Computed values

| Compound | Symmetry | Method | Result |
|---|---|---|---|
| petříčekite (copper diselenide) | - | r²SCAN | density ρ 6.27 g/cm³; energy relative to competing phases -7 meV atom⁻¹; atomization energy per atom 3.12 eV per atom; D(EF) 0.47 per eV per atom |
| Bi₃Ag₅S₇ | No. 160 | GGA-PBE | density ρ 6.93 g/cm³; energy relative to competing phases 50 meV atom⁻¹; atomization energy per atom 2.94 eV per atom; D(EF) 0.07 per eV per atom |
| NaRuB2O6 | P21 | r²SCAN | density ρ 3.48 g/cm³; atomization energy per atom 5.65 eV per atom |
| AlFeCl₆ | No. 146 | r2SCAN+rVV10 | density ρ 2.73 g/cm³; energy relative to competing phases 0 meV atom⁻¹; atomization energy per atom 3.57 eV per atom |
| LiCr2O4 | Pmn21 | r2SCAN+U | density ρ 4.37 g/cm³; energy relative to competing phases 15 meV atom⁻¹; D(EF) 0.26 per eV per atom |
| Mo₂NaKO₆ | No. 225 | GGA-PBE | density ρ 4.82 g/cm³; energy relative to competing phases 35 meV atom⁻¹; atomization energy per atom 5.35 eV per atom; D(EF) 0.22 per eV per atom |
| CrCs₂S₂ | No. 72 | r2SCAN+rVV10 | density ρ 3.99 g/cm³; energy relative to competing phases 6 meV atom⁻¹; atomization energy per atom 3.46 eV per atom |
| HgTlF₃ | No. 62 | r²SCAN | density ρ 9.01 g/cm³; energy relative to competing phases 35 meV atom⁻¹; atomization energy per atom 2.76 eV per atom |